DFT results

formula & space group & system & theory & remark & result \\
\hline
CdHg$_3$STe$_3$ & Pmm2 & Ag$_{Cd}$, 1 in 4 & MS0 & doubtful: it includes the strain energy of another functional's geometry & substitution energy 1.20 eV \\
HMnNiO3 & Cmc21 & neutral Ni vacancy, 24-atom cell & GAM & - & net spin magnetic moment per cell 2.001 Bohr magnetons; largest atomic spin magnetic moment 3.663 Bohr magnetons \\
Sc$_3$SiC & Pm$\bar{3}$m & In$_{Si}$, 25% In & HSE12 & - & density of states within about 0.4 eV of the Fermi energy 0.276 states/eV per atom \\
SnGe$_8$C & R3m & (11$\bar{2}$0) face, 5.9 Å film & SOGGA & - & calculated bandgap energy 0.00 eV \\